First-principles data

compound	case	functional	remark	result
gas-phase reaction PH2(iBu) → PH2 + iBu	-	a collision-limit estimate on r²SCAN-D4//PBE0-D3(BJ)	not checked against measurements	maximum possible log10 k∞ at 200 °C, k∞ in s⁻¹ -10.2; maximum possible log10 k∞ at 300 °C, k∞ in s⁻¹ -5.0; maximum possible log10 k∞ at 400 °C, k∞ in s⁻¹ -1.5
gas-phase reaction Mo(iPrCp)2H2 + NH3 → Mo(iPrCp)2H(NH2) + H2	-	ωB97M(2)//PBE0-D3(BJ)	not checked against measurements; the barrier from the reactants' complex may be much higher	apparent enthalpy barrier of the single step at 298 K, relative to infinitely separated reactants 267.1 kJ/mol
gas-phase reaction Rh(allyl)(C2H4)2 → Rh(allyl)(C2H4) + C2H4	-	PBE0-D3(BJ)	not checked against measurements	bond-breaking enthalpy at 298 K 127.5 kJ/mol; ΔS(298 K, 1 bar) for the reaction 172 J/(mol K)
amorphous SiO2 film surface with an areal OH density of 4.1/nm²	bis(tert-butylimido)bis(dimethylamido)molybdenum adsorbed on a full inhibitor layer of butylphosphonic acid (bound by BuPO3H2 + OH* → PC4H10O3* + H2O; 3.4 per nm²), less one molecule per cell,, surface cell area 1.45 nm²	transition-state theory on rev-vdW-DF2//r²SCAN+rVV10	not checked against measurements; one patch of a glass that a learned potential made; the slab has a lower form; with estimated vibrations	Arrhenius E_a for molecular desorption at 250 °C 0.85 eV; log10 of the molecular desorption rate constant in s⁻¹ at 150 °C 9.6; log10 of the molecular desorption rate constant in s⁻¹ at 250 °C 11.6; log10 of the molecular desorption rate constant in s⁻¹ at 350 °C 12.8
hydrolytic cleavage by H3O⁺(aq) of the Si–O bond in Si(OH)F2-OH	3 extra explicit H2O, [etchant] = 1 M, associative pathway	LC-ωPBE-D3(BJ)/SMD//B3LYP-D4	this method missed its lab check; in ωB97M-V/SMD it lies below a neighboring minimum, so is no barrier from that side; probably too high, as the hydronium must stay beside the bond	relative Gibbs energy of TS2 (hydrogen transfer, 25 °C, separated reactants as zero) 53.0 kJ/mol; ΔG‡ for H transfer via TS3 measured from the separated reactants at 25 °C 53.2 kJ/mol
pristine Cu(111)	MoOCl4 adsorbed, surface cell area 0.88 nm²	transition-state theory on r²SCAN+rVV10	-	Arrhenius E_a for molecular desorption at 250 °C 2.91 eV; log10(ν_des / s⁻¹) for desorption of the intact molecule at 250 °C 17.0; log10 of the molecular desorption rate constant in s⁻¹ at 150 °C -17.7; log10 of the molecular desorption rate constant in s⁻¹ at 250 °C -11.0; log10 of the molecular desorption rate constant in s⁻¹ at 350 °C -6.6; log10 of the molecular desorption rate constant in s⁻¹ at 450 °C -3.3
B4 zinc oxide	substitutional N impurity at the O site, M_tot = 2 μ_B at q = +3, M_tot = 1 μ_B at q = +2	HSE06	one charge is never the lowest (negative U); such energies were too low in their lab check	vertical emission energy for radiative electron capture at charge state +3 0.46 eV; vertical absorption energy for exciting a valence band electron to the defect at charge +3 2.08 eV
a shorted capacitor of wurtzite AlN (0001) between NiSi2(110) electrodes	8 cation planes thick, fluorite-type NiSi2 strained to fit the film, abrupt single-domain model	PBEsol with a finer k-mesh on r²SCAN+rVV10 geometries	the same calculation in r2SCAN+rVV10 missed its lab check; an electrode reconstructed; includes any change in the interface's bonding	Φ_n(P away from electrode) − Φ_n(P toward electrode) -0.61 eV
rutile TiO2	(101) film clamped to the lattice of SnO2, space group Pc, the ideal rutile cell's axes	PBEsol	the same calculation in r2SCAN+rVV10 missed its lab check; the cell is polar, so this may be a frozen ferroelectric's response; r2SCAN+rVV10 missed a lab check of how strain shifts anatase's soft mode; undoped rutile TiO2 comes out much too soft	soft-mode frequency (E ∥ a) 127 1/cm; soft-mode frequency along the b axis 239 1/cm; soft phonon frequency for polarization along c 127 1/cm; fractional soft-mode contribution to ε_ion along a 0.73; soft-mode share of the b-axis lattice permittivity 0.84; Δε_soft/ε_ion along c 0.84
Mo monovacancy in a freestanding 2H-phase MoTe2 monolayer	-	dielectric-dependent range-separated hybrid r²SCAN	such values missed their lab check	(+1/0) charge transition level above the VBM 0.54 eV; (+1/0) charge transition level below the CBM 1.37 eV; (+1/0) charge transition level relative to the vacuum level -4.86 eV; (0/−1) charge transition level above the VBM 1.03 eV; (0/−1) charge transition level below the CBM 0.87 eV; (0/-1) charge transition level relative to the vacuum level -4.37 eV
adsorbed TiI2 on the Al-terminated γ-TiAl(110) surface	-	rev-vdW-DF2	this method missed its lab check	formation energy referenced to solid Ti and gas-phase HI and H2 -3.81 eV
anatase TiO2:Dy (2 Dy replacing Ti, 1 O vacancy, 16-formula-unit cell)	minimum-energy configuration among those examined, symmetry P1, at zero applied stress, ideal anatase axes ordered a ≤ b	r²SCAN+rVV10	this method missed its lab check; the anatase cell is probably only metastable; functionals disagree on whether it's polar; the cell is polar, so this may be a frozen ferroelectric's response	soft-mode frequency (E ∥ a) 244 1/cm; soft-mode frequency along the b axis 256 1/cm; soft phonon frequency for polarization along c 311 1/cm; fractional soft-mode contribution to ε_ion along a 0.18; soft-mode share of the b-axis lattice permittivity 0.19; Δε_soft/ε_ion along c 0.09